First-principles data

| Compound | Symmetry | Case | Functional | Remark | Result |
|---|---|---|---|---|---|
| elementary step *SiF → *F + *Si on Ir(100) | - | - | rev-vdW-DF2 | - | F-Si bond length in the transition state (breaking bond) 2.64 Å; transition-state imaginary-mode wavenumber with immobile slab atoms, sign dropped 72 1/cm; Bader charge on the adsorbate in the transition state (net) 0.35 e; ZPE correction to the forward barrier -0.04 eV |
| superlattice of alternating rutile TiO2 and GeO2 layers in the (101) orientation | - | 2 cation planes alternating with 2, zero external stress, symmetry P21/c, a, b, c directions of undistorted rutile | PBEsol on r2SCAN+rVV10 geometries | this method missed its lab check | ion-clamped dielectric constant in the a direction 5.56; relative permittivity at optical frequencies for E ∥ b 5.70; ε_∞ along c 6.30 |
| initially bare Si(100), with buckled dimers (p(2×2)), after adding 10.2 Cl per nm² | - | one impact of a neutral 15 eV Ar atom, incident along the normal, aimed at a point 0.1 Å from the highest Si atom, on a line that passes 1.85 Å from Cl 1.0 Å above the top and 0.10 Å from Si at the top, slab at 0 K | r2SCAN molecular dynamics | not checked against measurements; one trajectory, not a mean | final kinetic energy of the scattered Ar atom 1.52 eV; energy ratio E_1/E_0 of the scattered Ar projectile 10.1 %; final polar angle of the scattered Ar atom relative to the surface normal 20 deg; angle between the incoming and outgoing velocity vectors of the reflected argon 160 deg; kinetic energy of the SiCl3 ejected from the front 0.59 eV; exit angle of the SiCl3 ejected from the front (from the normal) 12 degrees |
| a-InGaZnO (In:Ga:Zn = 3:2:1) | - | O atom (bonded to 2 In, 1 Ga and 1 Zn; 3.36 Å from the defect) at an O vacancy (charge 0; the missing O was bonded to 2 In and 1 Ga; nearest metals In at 1.5 Å, In at 1.8 Å, Ga at 2.2 Å, In at 3.6 Å and Ga at 3.7 Å) | r²SCAN | not checked against measurements; a learned potential made the glass; the structure isn't a minimum in HSE06; with the core hole its sign may differ | initial-state O 1s core-level binding energy shift relative to the O average in the defect-free film 0.35 eV; O 1s binding energy shift in the initial-state approximation, relative to the same atom without the defect 0.23 eV |
| bixbyite Y2O3 | - | interstitial H complexed with a Hf-on-Y substitution (H_i–Hf_Y), charge -1, spin 1/2, on the Y site with 6 O at a mean 2.28 Å, about C1 symmetry, nucleus: Y with 6 O at 2.25 to 2.38 Å, 3.8 Å from the atom with the most spin | DD-PBE0 on HSE06 geometries | - | ∫(ρ↑ − ρ↓) dV over the atom's Voronoi cell 0.161 electrons |
| the reaction MoCp2Cl2* + B* → MoCp2Cl* + BCl* on Mo(110) | - | - | harmonic transition-state theory on rev-vdW-DF2 | this method missed its lab check on barriers; the barrier may be far too high, as the path may not begin at the reactant's lowest pose | log10 of the forward rate constant in s⁻¹ at 200 °C, per site at unit coverages -3.2; log10 of the forward rate constant in s⁻¹ at 300 °C, per site at unit coverages -0.3; log10 of the forward rate constant in s⁻¹ at 400 °C, per site at unit coverages 1.7 |
| amorphous indium zinc oxide with an atomic In:Zn ratio of 1:3 | - | O atom (bonded to 2 In and 2 Zn; 3.65 Å from the defect) at an O vacancy with one H 3.7 Å away (charge -1; as H on metal; the missing O was bonded to 4 Zn; the metals nearest to the vacant site are Zn at 1.3 Å, Zn at 1.7 Å, Zn at 1.7 Å, Zn at 2.8 Å and In at 3.3 Å) | HSE06 on r2SCAN geometries | such values missed their lab check; a learned potential made the glass; it may ionize in a larger cell; metals trap two of the electrons, and in HSE06 such forms are almost never as stable as charge +1; includes a lasting rearrangement of the glass | C_Q(¹⁷O) -1.83 MHz |
| planar-constrained hexagonal h-ZnS with 33.3% of the cations replaced by Ca | - | σ = 0, single SQS configuration, Zn32Ca16S48 | r2SCAN+rVV10 | not checked against measurements | cell length a 4.216 Å; unit-cell parameter c 5.686 Å |
| an SnS-type monolayer of PbSnSeTe (Sn and Te above, Pb and Se below) | - | uniform polarization reversal at fixed lattice, s is the path length over all atoms | r2SCAN+rVV10 | not checked against measurements | polar shift of the metal sublattice along the armchair (AC) direction at s = 0.31 Å -0.09 Å; polar shift of the metal sublattice along the armchair (AC) direction at s = 0.36 Å -0.12 Å; polar shift of the metal sublattice along the armchair (AC) direction at s = 0.4 Å -0.14 Å |
| Si,Sn-codoped polar orthorhombic ZrO2 (Pca2₁) with 3.12% Si and 3.12% Sn on the cation sites | - | unstressed, one Zr30SiSnO64 SQS, uniform polarization inversion, SA-type oxygen displacement across the cation planes, Pbcm structure on the path | r²SCAN | not checked against measurements | ferroelectric switching energy barrier 157.4 meV per formula unit; end-point energy difference of the switching path (final minus initial) at fixed dopant arrangement -5.2 meV per formula unit; spontaneous polarisation along c, taken as half the switched charge 81.6 μC cm⁻² |
| second intermediate of Si–Si bond scission in Si(SiH3)F2–SiH3 (Si cluster model) by aqueous OH⁻ | - | no further explicit waters, etchant at 1 mol/L, associative path; at this point: with the bond broken and a new group on the center | B3LYP-D4/C-PCM | - | Si-Si bond distance (bond to the leaving group) 4.105 Å; d(Si–O) of the new bond 1.607 Å; angle between the newly bound group and the leaving group at the reaction center 45 deg |
| gaseous SMe | - | name: methanethiyl radical | binary-encounter-Bethe (BEB) theory on G0W0 levels//ωB97X-D3(BJ) | not checked against measurements | electron-impact TICS at 70 eV 7.12 Å²; electron-impact TICS at 100 eV 6.72 Å²; electron-impact TICS at 200 eV 5.10 Å²; electron-impact TICS at 500 eV 2.88 Å²; electron-impact TICS at 1000 eV 1.72 Å² |
| TaN | P-62m | dissolved Pt, rich limits set by the pure elements or spontaneous vacancies, ignoring other compounds | RPBE on r2SCAN geometries | not checked against measurements; may not be converged with the cell's size; this route is in doubt | equilibrium interstitial diffusion activation energy Q in the Ta-rich limit, measured from its lowest-energy site 6.44 eV; equilibrium interstitial diffusion activation energy Q in the N-rich limit, measured from its lowest-energy site 8.40 eV |
| m-HfO2 | - | interstitial H complexed with a W-on-Hf substitution (H_i–W_Hf), total magnetization (μB): 0 for q = +3, 1 for q = +2 | r²SCAN | the pair isn't bound at some charges; the host also self-traps holes; such energies were too low in their lab check | vertical PL energy, valence band hole captured by the defect at q = +2 1.20 eV; Franck-Condon photoionization energy for hole release from charge +3 2.89 eV |
| reaction of aqueous HF2⁻ with Si(OSiH3)2(SiH3)-H (a cluster model of the native oxide on silicon) that breaks the Si-H bond | - | associative pathway, 3 additional explicit waters, etchant concentration 1 mol/L | LC-ωPBE-D3(BJ)/SMD//B3LYP-D4 | this method missed its lab check | activation free energy at 25 °C (largest rise from the reactants or any earlier minimum) 65.1 kJ mol⁻¹; per-bond log10 TST rate (rate in s⁻¹) for 1 M etchant at T = 25 °C 1.4 |
| the gas-phase silylation BBr3 + SiH2Cl2 → BBr2SiHCl2 + HBr | - | - | transition-state theory with Eckart tunneling on PW6B95-D3(BJ)//ωB97X-D3(BJ) | not checked against measurements | log10(k_∞/cm³ molecule⁻¹ s⁻¹) at 100 °C -34.8; log10(k_∞/cm³ molecule⁻¹ s⁻¹) at 200 °C -30.6; log10(k_∞/cm³ molecule⁻¹ s⁻¹) at 300 °C -27.8; log10(k_∞/cm³ molecule⁻¹ s⁻¹) at 400 °C -25.8 |
| amorphous gallium zinc oxide with an atomic Ga:Zn ratio of 5:1 | - | O atom (neighbours Ga at 1.83 Å (which has 4 O), Ga at 1.93 Å (5 O), Ga at 1.94 Å (5 O)), sample 8, generated by quenching, no defect introduced, smeared by 1 eV, energy axis anchored to the peak position measured for ZnO | r2SCAN with a full core hole | not checked against measurements; a learned potential made the glass | O K-edge XAS peak cross-section (1st of 2 peaks) 1.14 Mb; σ_peak (O K-edge, 2nd of 2 peaks) 0.86 Mb |
| gaseous ReI3 | - | name: rhenium triiodide | G0W0@ωB97X-D3(BJ)//ωB97X-D3(BJ) | not checked against measurements | binding energy of occupied level 7, counted from the highest, with levels of like energy grouped 10.2 eV; binding energy of occupied level 8, counted from the highest, with levels of like energy grouped 10.5 eV; binding energy of occupied level 9, counted from the highest, with levels of like energy grouped 10.5 eV; binding energy of occupied level 10, counted from the highest, with levels of like energy grouped 10.7 eV; binding energy of occupied level 11, counted from the highest, with levels of like energy grouped 10.7 eV; binding energy of occupied level 12, counted from the highest, with levels of like energy grouped 11.0 eV |
| otherwise H-covered InN(0001) | - | reaction SiH3* + H* → SiH4(g) (recombinative desorption) at two neighbouring top atoms (In-SiH3 and In-H), H on three top atoms in four, 1.30 nm² cell | HSE06-D3(BJ)//r2SCAN+rVV10 | r2SCAN+rVV10 missed its lab check on barriers; its electronic state is in doubt | activation energy E_a 1.30 eV; reverse barrier from the adsorbed products 0.47 eV |
| the reaction Sc(acac)2* → Sc(CH3C(O)CHC(CH2)O)(acac)* + H* on Sc/Si-terminated ScSi(010) (axes c < a < b) | - | acac: acetylacetonate | harmonic transition-state theory on optB88-vdW//rev-vdW-DF2 | the same calculation in rev-vdW-DF2 missed its lab check on barriers | log10 k_f(200 °C) in s⁻¹ 5.7; log10 k_f(300 °C) in s⁻¹ 7.0; log10 k_f(400 °C) in s⁻¹ 7.9; log10 k_b (s⁻¹ per site, unit coverages) at 300 °C 2.3 |
| substitutional Cl (for Al) at the NiAl(110)‖BLG coincidence interface | - | substitutional solute, most compressed Al site, 1.04 nm² of interface per solute atom, 9:20 commensurate surface cells, in-plane rotation 30°, graphene strained 0.8% and -1.2% | r2SCAN+rVV10 | not checked against measurements; an idealized interface, with no sites tried inside the graphene | segregation energy relative to a substitutional site in bulk NiAl (negative = favorable segregation) -0.35 eV |
| AlN | - | Mg-on-Al substitution complexed with a Li-on-Al substitution (Mg_Al–Li_Al), ground-state structure at each charge state q | r²SCAN | the spin is unsure; not checked against measurements | relaxation volume ΔV_rel of the 0 charge state 8.8 Å³; slope of the defect formation energy versus biaxial strain in the (001) plane (tensile positive) for charge state 0 -238 meV/%; strain derivative of the defect formation energy for uniaxial stress along [100] (tensile strain positive), charge state 0, minimum over defect orientations -86 meV/%; maximum ∂E_form/∂ε over orientations, uniaxial tension along [100] with lateral relaxation, charge state 0 -82 meV/% |
| gaseous RuO2I | - | name: iododioxoruthenium | binary-encounter-Bethe (BEB) theory on G0W0 levels//ωB97X-D3(BJ) | not checked against measurements | electron-impact TICS at 10 eV 0.00486 Å²; electron-impact TICS at 12 eV 0.636 Å²; electron-impact TICS at 15 eV 2.30 Å²; electron-impact TICS at 20 eV 5.18 Å²; electron-impact TICS at 30 eV 8.99 Å²; electron-impact TICS at 50 eV 12.0 Å² |
| α-quartz SiO2 | P3221 | Zr-on-Si substitution complexed with a Zr-on-Si substitution (Zr_Si–Zr_Si), charge +1, spin 1/2, about C1 symmetry, nucleus: Si with 4 O at 1.60 to 1.62 Å, 3.26 Å from the atom with the most spin | PBEsol on HSE06 geometries | - | ∫(ρ↑ − ρ↓) dV over the atom's Voronoi cell 0.000 electrons |